Computed values

ZnSiAs2 (zinc silicon arsenide) (P-4m2, tetragonal)
functional: r2SCAN+rVV10
density ρ: 4.76 g/cm^3
energy above the convex hull of competing phases: 45 meV atom⁻¹
crystal binding energy relative to isolated atoms: 3.38 eV atom⁻¹
measured: ZnSiAs2 (chalcopyrite, I-42d): density 4.7 g/cm³

Al1 Co2 O4 (Imma, orthorhombic)
functional: r2SCAN
density ρ: 5.28 g/cm^3
energy above the convex hull of competing phases: 0 meV atom⁻¹
crystal binding energy relative to isolated atoms: 5.53 eV atom⁻¹

ordered Cd0.25Zn0.75O (P3m1, trigonal)
functional: r2SCAN
density ρ: 6.04 g/cm^3
energy above the convex hull of competing phases: 56 meV atom⁻¹
crystal binding energy relative to isolated atoms: 3.59 eV atom⁻¹

CoCu3Al6 (P3m1)
functional: r2SCAN
density ρ: 4.82 g/cm^3
energy above the convex hull of competing phases: -11 meV atom⁻¹
crystal binding energy relative to isolated atoms: 4.11 eV atom⁻¹
total DOS at the Fermi energy: 0.17 per eV per atom